W3Cu (#223), constrained to the W3Al lattice | DFT-PBEsol | density of states within about 0.2 eV of the Fermi level: 0.796 states/eV per atom
RhRuAl2 (#225), constrained to the RhCoAl2 lattice | BEEF-vdW | density of states within about 0.2 eV of the Fermi level: 0.263 states/eV per atom | mean Fermi velocity: 8.579 10⁵ m/s
CoNi3In4 (#229) | PBEsol+SOC | density of states within about 0.2 eV of the Fermi level: 0.638 states/eV per atom | largest spin moment on one atom: 0.941 μB | largest orbital moment on one atom, in size: 0.086 μB
HgAl2 (#225) | LDA (VWN) | density of states within about 0.2 eV of the Fermi level: 0.271 states/eV per atom | mean Fermi velocity: 10.58 10⁵ m/s
AlZr (#129), constrained to the MgZr lattice | DFT-PBEsol (remark: doubtful: two programs disagree under PBEsol) | density of states within about 0.2 eV of the Fermi level: 1.425 states/eV per atom | Drude plasma energy (mean over directions): 4.111 eV | Drude plasma energy (in the basal plane): 4.095 eV | Drude plasma energy (along c): 4.142 eV | resistivity times mean free path, ρλ (mean over directions): 9.791 10⁻¹⁶ Ω m² | resistivity times mean free path, ρλ (along c): 10.15 10⁻¹⁶ Ω m²
WRu5N3 (P3m1) | DFT-PBEsol | density of states within about 0.2 eV of the Fermi level: 0.996 states/eV per atom
FeRhCo4 (#38) | DFT (LDA) | density of states within about 0.2 eV of the Fermi level: 1.748 states/eV per atom | spin polarisation near the Fermi level: 14.87 % | largest spin moment on one atom: 2.239 μB
Heusler TaNi2Ga, constrained to the HfNi2Ga lattice | LDA+SOC | density of states within about 0.2 eV of the Fermi level: 0.594 states/eV per atom | mean Fermi velocity: 3.475 10⁵ m/s | largest spin moment on one atom: 0.000 μB
La4Sc (R-3m) | WC | density of states within about 0.2 eV of the Fermi level: 1.699 states/eV per atom
Cs2RbCdF6 (#12) | HISS | density of states within about 0.2 eV of the Fermi level: 0.533 states/eV per atom
NbRu2Pt (#123), shear strain of +2.25% between the [100] and [001] directions | DFT-PBEsol | density of states within about 0.2 eV of the Fermi level: 0.765 states/eV per atom | mean Fermi velocity: 4.622 10⁵ m/s | energy relative to the unstrained cell: 5.286 meV/atom | shear stress: 5.162 GPa
Nb2Pt (#140), +0.8% biaxial strain parallel to (001) | MS-PBEl | density of states within about 0.2 eV of the Fermi level: 0.840 states/eV per atom | energy relative to the unstrained cell: 2.905 meV/atom | mean in-plane stress, positive in tension: 3.600 GPa
VFeCoGa (#216) | DFT (r2SCAN) (remark: doubtful) | density of states within about 0.2 eV of the Fermi level: 0.621 states/eV per atom | mean Fermi velocity: 2.094 10⁵ m/s | spin polarisation near the Fermi level: 56.21 % | largest spin moment on one atom: 1.142 μB
ZrTi2Se6 (#148), +3% biaxial strain parallel to (0001) | optB86b-vdW | density of states within about 0.2 eV of the Fermi level: 0.311 states/eV per atom
MnCo5 (#189) | hybrid DFT (HSE06) (remark: doubtful: it relaxed to a cell whose proportions differ from the given one's by over 8%) | density of states within about 0.2 eV of the Fermi level: 0.295 states/eV per atom | spin polarisation near the Fermi level: -24.01 % | largest spin moment on one atom: 4.031 μB
Cs2HgBr (#63) | DFT-PBEsol (remark: doubtful) | density of states within about 0.2 eV of the Fermi level: 0.400 states/eV per atom